Calculated properties

[r2SCAN] a-InGaZnO4 cooled at a rate of 270 × 10¹² K/s, In atom (neighbours O at 2.04, 2.09, 2.10, 2.18 and 2.26 Å; nearest metal In at 3.13 Å; 4.93 Å from the defect) at an O vacancy (charge +1; the missing O was bonded to 2 Ga and 1 Zn; nearest metals Ga at 1.8 Å, Ga at 2.0 Å, Zn at 2.5 Å, Zn at 3.1 Å and In at 3.3 Å) (remark: a learned potential made the glass; this form is never the stable one in HSE06): s-channel spin population in the atom's projector augmented-wave sphere = 0.002 electrons, p-projected spin density integrated over the atomic PAW sphere = 0.002 electrons, d-projected spin population within the atomic PAW sphere = 0.001 electrons